Dissolved Be in AuAl2 in Fm-3m (rich limits set by the pure elements or spontaneous vacancies, ignoring other compounds) was studied in PBEsol on r2SCAN geometries (remark: the same calculation in r2SCAN missed its lab check), where its equilibrium Ea for Al-vacancy-assisted diffusion from the ground-state site, Au-rich equals 2.35 eV and its Al-rich equilibrium activation enthalpy of diffusion via V_Al, with its most stable site as the zero of energy equals 3.54 eV. Zn in solid solution in cubic PtAl2 in Fm-3m (rich limits set by the pure elements or spontaneous vacancies, ignoring other compounds) was studied in PBEsol on r2SCAN geometries (remark: the same calculation in r2SCAN missed its lab check), where its equilibrium Ea for Al-vacancy-assisted diffusion from the ground-state site, Pt-rich equals 2.12 eV and its Al-rich equilibrium activation enthalpy of diffusion via V_Al, with its most stable site as the zero of energy equals 4.45 eV. Bi in solid solution in cubic RhAl in Pm-3m (rich limits set by the pure elements or spontaneous vacancies, ignoring other compounds) was studied in RPBE on r2SCAN geometries (remark: the same calculation in r2SCAN missed its lab check; this route is in doubt), where its equilibrium Ea for Al-vacancy-assisted diffusion from the ground-state site, Rh-rich equals 1.26 eV and its Al-rich equilibrium activation enthalpy of diffusion via V_Al, with its most stable site as the zero of energy equals 3.03 eV. Dissolved Ir in RuAl in Pm-3m (rich limits set by the pure elements or spontaneous vacancies, ignoring other compounds) was studied in PBEsol on r2SCAN geometries (remark: the same calculation in r2SCAN missed its lab check; this route is in doubt), where its equilibrium Ea for Al-vacancy-assisted diffusion from the ground-state site, Ru-rich equals 7.31 eV and its Al-rich equilibrium activation enthalpy of diffusion via V_Al, with its most stable site as the zero of energy equals 11.07 eV.